Calculated properties

amorphous SiO$_2$ with 4.1 OH/nm², reaction O-H* + Ru(tmm)(CO)3 → O-Ru(CO)3(tmm·H)* (Ru(tmm)(CO)3 = tricarbonyl(trimethylenemethane)ruthenium) at a full inhibitor layer of benzotriazole (bound by benzotriazole + OH* → C6H4N3* + H2O; 2.1 per nm²), supercell area 1.45 nm², p$_{gas}$ = 10 Pa; transition-state theory on optB88-vdW//r2SCAN+rVV10 (remark: not checked against measurements; one patch of a glass that a learned potential made; the product can fall back, so it assumes a further step that takes 1 s; the slab has a lower form; with estimated vibrations); common logarithm of the net per-site reaction rate in s⁻¹ at 150 °C, competition from other reactions ignored -7.4; common logarithm of the net per-site reaction rate in s⁻¹ at 250 °C, competition from other reactions ignored -6.8; common logarithm of the net per-site reaction rate in s⁻¹ at 350 °C, competition from other reactions ignored -7.8
non-crystalline Si$_3$N$_4$ with 4.3 surface NH$_2$ and 4.3 surface NH per square nanometer, reaction Si(nBu)(OH)3 → C4H11O3Si* + H* (by O-H scission, opening one of the surface's Si-N bonds; Si(nBu)(OH)3 = butyltrihydroxysilane), supercell area 1.16 nm², p$_{gas}$ = 10 Pa; transition-state theory on r2SCAN+rVV10 (remark: this method missed its lab check on sticking probabilities; crowded by its periodic images; its edge-sharing tetrahedra may be unusually reactive; one patch of a glass that a learned potential made; the product can fall back, so it assumes a further step that takes 1 s; the slab has a lower form); common logarithm of the net per-site reaction rate in s⁻¹ at 150 °C, competition from other reactions ignored -0.3; common logarithm of the net per-site reaction rate in s⁻¹ at 250 °C, competition from other reactions ignored -0.6; common logarithm of the net per-site reaction rate in s⁻¹ at 350 °C, competition from other reactions ignored -1.4; common logarithm of the net per-site reaction rate in s⁻¹ at 450 °C, competition from other reactions ignored -3.3